{"formula": "Ca2Rh2SiGeN2", "sg": "P21/m", "xc": "r2SCAN meta-GGA", "mean nearest-neighbour distance of Ge [angstrom]": 1.791}
{"formula": "Sn4GeSiC2", "sg": "Pm", "xc": "r2SCAN meta-GGA", "mean nearest-neighbour distance of Ge [angstrom]": 2.023, "mean nearest-neighbour distance of Sn [angstrom]": 2.415}
{"formula": "CGeSi2", "sg": "Pmn21", "xc": "r2SCAN meta-GGA", "mean nearest-neighbour distance of Ge [angstrom]": 2.021}